Calculated properties

The (100) surface of TaRe (Cmmm) (7.9 Å film) was studied in DFT-PBE, where its E_vac − E_F equals 4.04 eV.